Simulation summary

We ran ωB97X-D3(BJ) on gaseous NiCl2(PH3)⁻ (doublet, anion of: dichloro(phosphine)nickel) and found that its Hirshfeld atomic charge of Ni is -0.08 e, its Hirshfeld partial charge on each chlorine atom is -0.49 e, its Hirshfeld charge of the phosphine ligand is 0.07 e, its Ni Hirshfeld spin population is 0.91, its integrated spin density on each Cl atom (Hirshfeld partitioning) is 0.03 and its Hirshfeld spin population on the PH₃ ligand is 0.02.